First-principles data

Formula & Case & Functional & Remark & Result \\
\hline
amorphous InGaZnO4 with 6.9 OH/nm² & band of the symmetric Si-H stretch of SiH2 bonded to two O (one mode per cell) at the reacting site after the step O-SiH3* + H2O → O-SiH2(OH)* + H2 (earlier: SiH3(NiPr2) binds at O-H and loses NiPr2 as HNiPr2), 1.2 nm² supercell & rev-vdW-DF2 & one small patch, and a learned potential made the glass; the product may have lower forms & average bond length for the stretching mode 1.503 Å \\
Al2MgO4 spinel & Ti_i defect & HSE06 hybrid DFT & a lower state may be missing; a further charge may be stable; this method missed its lab check & highest thermodynamically stable charge state 4 e; lowest value of q among the stable charge states 0.00 e \\